Task: estimate the r2SCAN+rVV10 result for Ba2Rh3Bi4 (space group Fmmm).
Answer: electronic DOS at the Fermi energy 0.49 per eV per atom

Task: estimate the r2SCAN result for HfTa3N6 (space group P21/m).
Answer: electronic DOS at the Fermi energy 0.20 per eV per atom

Task: estimate the r2SCAN result for CaMg$_{14}$Bi (space group Amm2).
Answer: electronic DOS at the Fermi energy 0.38 per eV per atom

Q: What does r2SCAN give for Cu$_5$Au (space group Cmmm)?
A: The electronic DOS at the Fermi energy is 0.30 per eV per atom.

Q: What does r2SCAN give for La$_2$FeGe$_2$ (space group C2/m)?
A: The electronic DOS at the Fermi energy is 0.35 per eV per atom.

Task: estimate the r2SCAN result for Y$_6$N$_3$SeS$_2$ (space group C2/m).
Answer: electronic DOS at the Fermi energy 0.33 per eV per atom

Q: What does r2SCAN give for Y2Ge (space group P-62m)?
A: The electronic DOS at the Fermi energy is 0.32 per eV per atom.

Q: What does r2SCAN give for Ni12Ga3As (space group P4/mmm)?
A: The electronic DOS at the Fermi energy is 0.48 per eV per atom.

Task: estimate the r2SCAN result for SrRh$_3$As$_2$ (space group C2/m).
Answer: electronic DOS at the Fermi energy 0.43 per eV per atom

Q: What does r2SCAN give for Mn$_3$Ni$_2$RhP$_3$ (space group Amm2)?
A: The electronic DOS at the Fermi energy is 0.34 per eV per atom.

Task: estimate the r2SCAN result for YbMg$_2$Cu$_9$ (space group P6$_3$/mmc).
Answer: electronic DOS at the Fermi energy 0.42 per eV per atom

Q: What does r2SCAN give for Y$_6$Ni$_2$Te (space group Immm)?
A: The electronic DOS at the Fermi energy is 0.78 per eV per atom.

Q: What does r2SCAN give for La$_5$Si$_2$Bi (space group I4/mcm)?
A: The electronic DOS at the Fermi energy is 0.67 per eV per atom.

Q: What does r2SCAN give for Mg$_2$HfPd$_8$ (space group C2/m)?
A: The electronic DOS at the Fermi energy is 0.46 per eV per atom.

Q: What does r2SCAN give for MnCuAu$_2$ (space group Pmmn)?
A: The electronic DOS at the Fermi energy is 0.37 per eV per atom.

Q: What does r2SCAN give for U2SbN2 (space group I4/mmm)?
A: The electronic DOS at the Fermi energy is 0.47 per eV per atom.